According to r²SCAN, zirconium incorporated on the neptunium sublattice in YNpSb2 in P4/mmm (1 of 8 replaced) has a density of states within about 0.4 eV of the Fermi energy of 0.319 states/eV per atom, a spin polarization P close to the Fermi level of 48.96 %, a net spin magnetization integrated over the cell of 28.12 μB and a maximum atom-resolved spin moment of 3.813 μB.
According to SCAN+rVV10, the (0001) surface of MgMn2F6 in R-3 (10.1 Å film) has a conduction band minimum below the vacuum level of 3.23 eV.
At the MEAM (force field) level, MnCo3 in P-6m2 shows an incompressibility of 184 GPa.
According to HSE, the (11-20) Rb2K2CdP2 surface in R-3m (11.6 Å thin film) has a mean NN distance of 2.890 angstrom, a separation of the film's two opposite outermost atomic planes of 9.255 angstrom and a minimum atomic pair distance r_min of 2.396 angstrom.
According to vdW-DF3-opt1, Cd substituting for Zn (next to 3 In and 6 La) in LaZnIn in P31m (1 in 9) has a density of states within about 0.4 eV of the Fermi energy of 0.700 states/eV per atom.
At the optB88-vdW level, InGa2B2P5 in R3m shows a calculated electronic gap between occupied and empty levels of 0.147 eV.
According to r²SCAN, silver incorporated on the magnesium sublattice in CaMgScIn in F-43m (1 of 8 replaced) has a density of states within about 0.4 eV of the Fermi energy of 0.565 states/eV per atom.
At the HSE level, the (10-10) surface of Ti6SnSb2 in P-62m (6.2 Å film) shows a workfunction of 4.05 eV.
According to r2SCAN+rVV10, perovskite potassium vanadium trifluoride (remark: not the ground state) has a maximum atom-resolved spin moment of 2.405 μB.
At the BEEF-vdW level, LuPtSi in Fdd2 shows a density of states within about 0.4 eV of the Fermi energy of 0.556 states/eV per atom.
According to HSE, CaPb in P4/mmm (remark: doubtful) has an average electron speed at the Fermi level of 11.29 10⁵ m/s.
At the r²SCAN level, In8P7As in Pmmm shows a lattice parameter a of 3.893 angstrom, a length of lattice vector b of 7.772 angstrom and a cell length c of 11.11 angstrom.
At the HISS level, a neutral Se vacancy (site 1 of 3) in a sheet of InGa5Te3Se3 (36-atom cell) (remark: doubtful) shows an IP of 5.66 eV.
According to MS1, niobium incorporated on the tin sublattice in rock-salt stannous selenide in Fm-3m (1 of 16 replaced) has a net spin magnetization integrated over the cell of 3 μB and a maximum atom-resolved spin moment of 1.925 μB.
According to r2SCAN+rVV10, a neutral Al interstitial in Hf2CoCu3Al2 in P3m1 (32-atom cell) has a density of states within about 0.4 eV of the Fermi energy of 0.396 states/eV per atom.
At the r2SCAN+rVV10 level, silicon incorporated on the oxygen sublattice in Ca4IrO6 in R-3c (1 of 24 replaced) (remark: doubtful: it includes the strain energy of another functional's geometry) shows a substitution energy E_sub of 5.21 eV.
At the GGA-PBEsol level, silver incorporated on the tantalum sublattice in KTaO3 (potassium metatantalate) in Pm-3m (1 of 8 replaced) (remark: doubtful: the moment doesn't fit the electron count, so bands are partly filled on this k-mesh) shows a net spin magnetization integrated over the cell of 0.694 μB and a maximum atom-resolved spin moment of 0.164 μB.
At the HSE level, the (10-11) hexagonal gadolinium oxysulphide surface in P-3m1 (5.9 Å thin film) (remark: doubtful: it includes the strain energy of another functional's geometry) shows a specific surface energy of 1.66 J m⁻².
According to GGA-PBEsol, strontium incorporated on the lanthanum sublattice (14-fold site) in LaRhSn2 in C2/m (1 of 8 replaced) has a density of states within about 0.4 eV of the Fermi energy of 0.508 states/eV per atom.
At the PET-OMAD-S (machine-learned potential) level, a neutral Sr vacancy in Ba2SrZn2Ga2 in R-3m (28-atom cell, from the pure elements) shows a formation energy E_f of 2.82 eV.
At the HSE level, a neutral arsenic vacancy (site 5 of 8) in In5Al3As8 in Cm (supercell size: 32 atoms, reference: pure elements) (remark: doubtful: it includes the strain energy of another functional's geometry) shows a formation energy E_f of 3.36 eV.
According to GGA-PBEsol, Sn substituting for Sb in Zr5FeSb3 in P63/mcm (1 in 12) has a density of states within about 0.4 eV of the Fermi energy of 0.726 states/eV per atom, a spin polarization P close to the Fermi level of -2.99 %, a net spin magnetization integrated over the cell of 3.897 μB and a maximum atom-resolved spin moment of 1.449 μB.
At the optB88-vdW level, BaCa3Zn2N2Sb2 in Pm (remark: doubtful: the gap is so narrow that the bands may be inverted) shows a hole conductivity effective mass (directional harmonic mean) of 0.188 m0.
According to HISS, silicon incorporated on the indium sublattice (site 1 of 2) in CuZn3InS5 in P1 (1 of 4 replaced) (remark: doubtful: the cell isn't fully relaxed) has a calculated max. energy gap near EF of 1.574 eV, a calculated electronic gap between occupied and empty levels of 1.086 eV, a net spin magnetization integrated over the cell of 1 μB and a maximum atom-resolved spin moment of 0.257 μB.